| Crystal | Symmetry | System | Functional | Remark | Result |
|---|---|---|---|---|---|
| nickel aluminum oxide (NiAl₂O₄) | Fd3̄m | - | PBEsol | - | bulk modulus B0 205 GPa |
| D019 Co₃Pt (0001) surface | - | 8.2 Å film | HSE06 | doubtful | work function Φ 4.7 eV |
| zirconium titanium silicide (ZrTiSi) | - | slab cut parallel to the (001) plane, about 7 Å thick (on the ordered crystal's own axes), with Hf for the outermost Zr | HSE06 | - | average DOS within approximately ±0.2 eV of the Fermi level 0.611 states/eV per atom |
| Sc₅Ir₄Pd intermetallic | P4/mmm | - | PBEsol | without LO-TO splitting | maximum zone-center phonon frequency (no LO-TO splitting) 347 cm-1 |
| NbV3S12 | P1 | - | r²SCAN+D3(BJ) | doubtful: it includes the strain energy of another functional's geometry | ΔHf -0.9 eV per atom |
| SrCaAg₂ intermetallic | P4/mmm | (110) facet, 5.3 Å film | r2SCAN | - | work function Φ 2.5 eV |
| V3C2 | R-3c | - | r2SCAN | - | average DOS within approximately ±0.2 eV of the Fermi level 0.642 states/eV per atom |
| LuVO3 | Pnma | (001) surface, 10.3 Å film | r2SCAN | - | magnetic moment 0.4 μB per atom |
| niobium sulfide (NbS) | P6̄m2 | Se_S center, 5.56% Se | r2SCAN | - | lattice constant a 3.308 Å; unit cell dimension c 3.324 Å; avg. dopant–NN distance (6 neighbors) 2.594 Å; per-atom volume change ΔV/V0 0.766 % |
| HfTiZnGa intermetallic | I4̄m2 | - | r2SCAN | - | cell volume per atom 17 Å^3/atom |
| BaIr2Ga9 | P6/mmm | Pt substituting for Ir, 1 in 4 | r2SCAN | - | lattice constant a 8.129 Å; unit cell dimension c 4.060 Å; avg. dopant–NN distance (3 neighbors) 2.352 Å; per-atom volume change ΔV/V0 0.787 % |
| YRhZn₄ intermetallic | F4̄3m | Sc_Y center, 1 in 4 | r2SCAN | - | substitution energy -0.1 eV |